r2SCAN+SOC predicts that a neutral Rh vacancy (VRh) in SrRhGa6 intermetallic (P4/mmm) (32-atom cell, chemical potentials of the pure elements) has an E_form of 2.33 eV. PBEsol predicts that a Rh-for-Co substitution (RhCo) in HfCo4Ag intermetallic (F-43m) (1 out of 16) (remark: doubtful) has a total spin moment m_s of the cell of 17.39 μ_B.